| Formula | Space group | Method | Remark | Direct absorption edge (α = 1 μm⁻¹) [eV] | Calculated absorption onset energy minus bandgap [eV] | Direct absorption edge (α = 10 μm⁻¹) [eV] | Direct contribution to the absorption coefficient at 589 nm [per μm] | Ideal solar cell efficiency for a 0.5 μm thick absorber with direct absorption only [%] |
|---|---|---|---|---|---|---|---|---|
| C₁₉H₁₃N₅O₂ | Cc | r²SCAN+rVV10 shifted to the HSE06 gap | - | 4.55 | 0.02 | 4.64 | 0.00 | 0.0 |
| C7H8O2S2 | P21/c | r²SCAN+rVV10 shifted to the HSE06 gap | - | 3.63 | 0.10 | 3.77 | 0.00 | 0.8 |
| C7H19Cl2CuN3 | P-1 | r²SCAN+rVV10 shifted to the HSE06 gap | - | 3.40 | 0.02 | 3.41 | 0.00 | 0.8 |
| Ba₂MgTe₃O₁₂ | R-3m | r²SCAN shifted to the HSE06 gap | - | 4.34 | 0.81 | 5.00 | 0.00 | 0.0 |
| TlCdBr₃ | Pnma | r²SCAN+rVV10 shifted to the HSE06 gap | - | 4.19 | 0.60 | 4.34 | 0.00 | 0.2 |
| TlSeO2F | P21/m | r²SCAN+rVV10 shifted to the HSE06 gap | - | 3.88 | 0.13 | 4.00 | 0.00 | 0.1 |
| K₃Pm₂SmO₆ | C2/m | r²SCAN shifted to the HSE06 gap | 4f levels left out | 5.34 | 0.11 | 5.56 | 0.00 | 0.0 |
| monoclinic Ba₂BiSbO₆ | - | r²SCAN shifted to the HSE06 gap | - | 3.96 | 1.15 | 3.98 | 0.00 | 0.0 |
| LiY(CO₃)₂ | C2/c | r²SCAN shifted to the HSE06 gap | - | 7.09 | 0.31 | 7.66 | 0.00 | 0.0 |
| RbOH·H₂O | Cmc2₁ | r²SCAN shifted to the HSE06 gap | - | 6.45 | 0.31 | 7.57 | 0.00 | 0.0 |
| NbPOCl₈ | Pnma | r²SCAN+rVV10 shifted to the HSE06 gap | - | 3.68 | 0.07 | 4.04 | 0.00 | 0.5 |
| TlSrIO₆ | P312 | r²SCAN shifted to the HSE06 gap | - | 4.06 | 0.79 | 4.68 | 0.00 | 0.5 |